{"compound": "TiNb₂Cd", "space_group": "P4₂/mmc", "method": "PET-OMat-S (machine-learned potential)", "stiffness matrix element C44 [GPa]": 8.37, "ν (Hill average)": 0.433, "polycrystalline longitudinal sound velocity [km/s]": 4.377, "S-wave velocity of the polycrystalline material [km/s]": 1.500, "elastic-constant Debye temperature T_D [K]": 191.9}
{"compound": "WCu₄", "space_group": "I4/m", "method": "PET-OMat-S (machine-learned potential)", "stiffness matrix element C44 [GPa]": 52.57, "ν (Hill average)": 0.408, "polycrystalline longitudinal sound velocity [km/s]": 4.328, "S-wave velocity of the polycrystalline material [km/s]": 1.706, "elastic-constant Debye temperature T_D [K]": 246.5}
{"compound": "Nb₅CoZn₄", "space_group": "P4/mmm", "system": "cell parameters taken from Hf₅CoZn₄", "method": "r2SCAN", "stiffness matrix element C44 [GPa]": 75.71, "maximum site-projected spin moment [μB]": 1.885}
{"compound": "RaAs₂O₆", "space_group": "P3̄1m", "method": "PET-MAD-S 1.6 (machine-learned potential)", "stiffness matrix element C44 [GPa]": 46.40, "ν (Hill average)": 0.280, "polycrystalline longitudinal sound velocity [km/s]": 5.378, "S-wave velocity of the polycrystalline material [km/s]": 2.972, "elastic-constant Debye temperature T_D [K]": 409.0}
{"compound": "V₃Cr₂Al", "space_group": "P4/mmm", "method": "PET-OMat-S (machine-learned potential)", "stiffness matrix element C44 [GPa]": 34.38, "ν (Hill average)": 0.359, "polycrystalline longitudinal sound velocity [km/s]": 6.457, "S-wave velocity of the polycrystalline material [km/s]": 3.026, "elastic-constant Debye temperature T_D [K]": 430.4}
{"compound": "SrAuPb2Ge", "space_group": "I4mm", "method": "PET-OMAD-S (machine-learned potential)", "stiffness matrix element C44 [GPa]": 8.81, "ν (Hill average)": 0.433}
{"compound": "La2Rh4FeSb3", "space_group": "P-4m2", "method": "PET-OMat-S (machine-learned potential)", "stiffness matrix element C44 [GPa]": 44.23, "ν (Hill average)": 0.354, "polycrystalline longitudinal sound velocity [km/s]": 4.397, "S-wave velocity of the polycrystalline material [km/s]": 2.089, "elastic-constant Debye temperature T_D [K]": 253.7}
{"compound": "RhCo6Pt", "space_group": "P-6m2", "method": "PET-OMat-S (machine-learned potential)", "stiffness matrix element C44 [GPa]": 80.68, "ν (Hill average)": 0.200, "polycrystalline longitudinal sound velocity [km/s]": 4.483, "S-wave velocity of the polycrystalline material [km/s]": 2.745, "elastic-constant Debye temperature T_D [K]": 394.8}
{"compound": "Ti4GeC2Se", "space_group": "P-6m2", "method": "PET-MAD-S 1.6 (machine-learned potential)", "stiffness matrix element C44 [GPa]": 138.9, "ν (Hill average)": 0.190, "polycrystalline longitudinal sound velocity [km/s]": 6.997, "S-wave velocity of the polycrystalline material [km/s]": 4.330, "elastic-constant Debye temperature T_D [K]": 598.5}
{"compound": "Cu3Au-type NbIr₃", "method": "PBEsol+D3(BJ)", "stiffness matrix element C44 [GPa]": 293.3, "ν (Hill average)": 0.234, "polycrystalline longitudinal sound velocity [km/s]": 5.942, "S-wave velocity of the polycrystalline material [km/s]": 3.501, "elastic-constant Debye temperature T_D [K]": 476.2}
{"compound": "Ga2Al2BP5", "space_group": "R3m", "method": "GFN1-xTB (tight binding)", "stiffness matrix element C44 [GPa]": 36.81, "ν (Hill average)": 0.291, "empirical-model Hv [GPa]": 5.923, "polycrystalline longitudinal sound velocity [km/s]": 6.676, "S-wave velocity of the polycrystalline material [km/s]": 3.624, "elastic-constant Debye temperature T_D [K]": 443.7}
{"compound": "Co₂NiO₃", "space_group": "P3̄m1", "method": "SevenNet-l3i5 (machine-learned potential)", "remark": "not the ground state; doubtful: it relaxed to a cell whose proportions differ from the given one's by over 8%", "stiffness matrix element C44 [GPa]": 50.39, "ν (Hill average)": 0.319, "polycrystalline longitudinal sound velocity [km/s]": 5.768, "S-wave velocity of the polycrystalline material [km/s]": 2.976, "elastic-constant Debye temperature T_D [K]": 465.3}
{"compound": "Cd3HgSSe3", "space_group": "P3m1", "method": "PBEsol", "stiffness matrix element C44 [GPa]": 12.52, "ν (Hill average)": 0.374, "polycrystalline longitudinal sound velocity [km/s]": 3.471, "S-wave velocity of the polycrystalline material [km/s]": 1.557, "elastic-constant Debye temperature T_D [K]": 173.1}
{"compound": "Nb₂Fe₃Mo", "space_group": "R3̄m", "method": "SevenNet-0 (machine-learned potential)", "stiffness matrix element C44 [GPa]": 54.00, "ν (Hill average)": 0.350, "polycrystalline longitudinal sound velocity [km/s]": 5.379, "S-wave velocity of the polycrystalline material [km/s]": 2.582, "elastic-constant Debye temperature T_D [K]": 356.7}
{"compound": "In7P5Sb2", "space_group": "R3m", "method": "SevenNet-0 (machine-learned potential)", "stiffness matrix element C44 [GPa]": 11.52, "ν (Hill average)": 0.340, "empirical-model Hv [GPa]": 2.360, "polycrystalline longitudinal sound velocity [km/s]": 3.627, "S-wave velocity of the polycrystalline material [km/s]": 1.786, "elastic-constant Debye temperature T_D [K]": 194.1}
{"compound": "Pd₃InSn₂", "space_group": "P6/mmm", "system": "cell parameters taken from Ni₃InSn₂", "method": "MACE-MPA-0 (machine-learned potential)", "stiffness matrix element C44 [GPa]": 65.29, "ν (Hill average)": 0.348, "polycrystalline longitudinal sound velocity [km/s]": 5.815, "S-wave velocity of the polycrystalline material [km/s]": 2.810, "elastic-constant Debye temperature T_D [K]": 362.5}
{"compound": "TaCrPt₆", "space_group": "P6̄m2", "method": "MACE-MPA-0 (machine-learned potential)", "stiffness matrix element C44 [GPa]": 58.44, "ν (Hill average)": 0.346, "polycrystalline longitudinal sound velocity [km/s]": 4.352, "S-wave velocity of the polycrystalline material [km/s]": 2.113, "elastic-constant Debye temperature T_D [K]": 283.7}
{"compound": "ordered Sn₀.₅Ge₀.₅Se", "space_group": "P4/mmm", "method": "SevenNet-l3i5 (machine-learned potential)", "stiffness matrix element C44 [GPa]": 16.38, "ν (Hill average)": 0.274, "polycrystalline longitudinal sound velocity [km/s]": 4.011, "S-wave velocity of the polycrystalline material [km/s]": 2.237, "elastic-constant Debye temperature T_D [K]": 251.9}
{"compound": "VRuCoGa", "space_group": "P4mm", "method": "PET-OMat-S (machine-learned potential)", "stiffness matrix element C44 [GPa]": 94.81, "ν (Hill average)": 0.311, "polycrystalline longitudinal sound velocity [km/s]": 5.841, "S-wave velocity of the polycrystalline material [km/s]": 3.057, "elastic-constant Debye temperature T_D [K]": 434.0}
{"compound": "manganese(II) selenide", "space_group": "P6₃/mmc", "method": "r2SCAN", "remark": "not the ground state; doubtful: it relaxed to a cell whose proportions differ from the given one's by over 8%", "stiffness matrix element C44 [GPa]": 23.90, "maximum site-projected spin moment [μB]": 4.498, "ν (Hill average)": 0.321, "polycrystalline longitudinal sound velocity [km/s]": 4.585, "S-wave velocity of the polycrystalline material [km/s]": 2.354, "elastic-constant Debye temperature T_D [K]": 285.9, "expt.": "MnSe (cubic, Fm-3m): Debye temperature 360 K"}
{"compound": "MgSnO₂", "space_group": "I4mm", "method": "MACE-MPA-0+D3(BJ) (machine-learned potential)", "stiffness matrix element C44 [GPa]": 14.66, "ν (Hill average)": 0.349}
{"compound": "Cd6MnTe7", "space_group": "R3m", "method": "MACE-MPA-0 (machine-learned potential)", "stiffness matrix element C44 [GPa]": 10.19, "ν (Hill average)": 0.345, "polycrystalline longitudinal sound velocity [km/s]": 3.118, "S-wave velocity of the polycrystalline material [km/s]": 1.518, "elastic-constant Debye temperature T_D [K]": 153.4}
{"compound": "HfZr₄Ag", "space_group": "P4/mmm", "method": "PET-OMat-S (machine-learned potential)", "stiffness matrix element C44 [GPa]": 58.64, "ν (Hill average)": 0.322, "polycrystalline longitudinal sound velocity [km/s]": 4.171, "S-wave velocity of the polycrystalline material [km/s]": 2.136, "elastic-constant Debye temperature T_D [K]": 253.9}
{"compound": "Y3PtLi2", "space_group": "P-3m1", "method": "SevenNet-0 (machine-learned potential)", "stiffness matrix element C44 [GPa]": 17.14, "ν (Hill average)": 0.377, "polycrystalline longitudinal sound velocity [km/s]": 3.538, "S-wave velocity of the polycrystalline material [km/s]": 1.574, "elastic-constant Debye temperature T_D [K]": 185.3}
{"compound": "ordered Mg₀.₅Cd₀.₅Zn₂Rh₄Sn", "space_group": "I4/mmm", "method": "SevenNet-l3i5 (machine-learned potential)", "stiffness matrix element C44 [GPa]": 65.10, "ν (Hill average)": 0.407, "polycrystalline longitudinal sound velocity [km/s]": 4.636, "S-wave velocity of the polycrystalline material [km/s]": 1.833, "elastic-constant Debye temperature T_D [K]": 249.9}
{"compound": "Mn₂Zr₂CSi₂", "space_group": "I4/mmm", "method": "HSEsol", "remark": "doubtful", "stiffness matrix element C44 [GPa]": 66.16, "ν (Hill average)": 0.175, "polycrystalline longitudinal sound velocity [km/s]": 6.575, "S-wave velocity of the polycrystalline material [km/s]": 4.126, "elastic-constant Debye temperature T_D [K]": 548.6}
{"compound": "CaGd₃Cd₁₂", "space_group": "P6̄m2", "method": "PET-OMat-S (machine-learned potential)", "stiffness matrix element C44 [GPa]": 18.67, "ν (Hill average)": 0.351, "polycrystalline longitudinal sound velocity [km/s]": 2.952, "S-wave velocity of the polycrystalline material [km/s]": 1.414, "elastic-constant Debye temperature T_D [K]": 162.6}
{"compound": "Rb₂Sc₂As₂S", "space_group": "I4/mmm", "method": "PET-MAD-S 1.6 (machine-learned potential)", "stiffness matrix element C44 [GPa]": 9.46, "ν (Hill average)": 0.216, "polycrystalline longitudinal sound velocity [km/s]": 3.975, "S-wave velocity of the polycrystalline material [km/s]": 2.393, "elastic-constant Debye temperature T_D [K]": 255.6}
{"compound": "Sc₂CuO₄", "space_group": "I4/mmm", "method": "MACE-MPA-0 (machine-learned potential)", "stiffness matrix element C44 [GPa]": 2.31, "ν (Hill average)": 0.367}
{"compound": "Ti₂Sn", "space_group": "P6₃/mmc", "method": "SevenNet-0 (machine-learned potential)", "stiffness matrix element C44 [GPa]": 14.78, "ν (Hill average)": 0.412, "polycrystalline longitudinal sound velocity [km/s]": 4.665, "S-wave velocity of the polycrystalline material [km/s]": 1.804, "elastic-constant Debye temperature T_D [K]": 230.1}
{"compound": "ordered Mg₀.₂₅Cd₀.₇₅S₀.₈₇₅Se₀.₁₂₅", "space_group": "P3m1", "method": "SevenNet-0 (machine-learned potential)", "stiffness matrix element C44 [GPa]": 12.81, "ν (Hill average)": 0.369, "polycrystalline longitudinal sound velocity [km/s]": 4.117, "S-wave velocity of the polycrystalline material [km/s]": 1.876, "elastic-constant Debye temperature T_D [K]": 212.7}
{"compound": "HfMoSiC₃", "space_group": "P3m1", "method": "PET-OMat-S (machine-learned potential)", "stiffness matrix element C44 [GPa]": 49.50, "ν (Hill average)": 0.360, "polycrystalline longitudinal sound velocity [km/s]": 5.936, "S-wave velocity of the polycrystalline material [km/s]": 2.778, "elastic-constant Debye temperature T_D [K]": 394.8}